First-principles data

Calculations on the sodium tungsten bromide Na2WBr6 (space group Fm-3m) with BEEF-vdW yield an E_f of -0.94 eV atom⁻¹.
With DFT (r2SCAN), we obtain for the copper bismuth telluride CuBiTe3 (space group Cmc2_1) an E_f of -0.13 eV atom⁻¹.
With r2SCAN+D3(BJ), we obtain for the barium strontium bromide Ba2SrBr6 (space group P-62m) an E_f of -2.72 eV atom⁻¹.
Calculations on Cu2SiSe3 (space group Cm) (Cm order with 50% unlike pairs) with DFT (r2SCAN) yield an E_f of -0.26 eV atom⁻¹.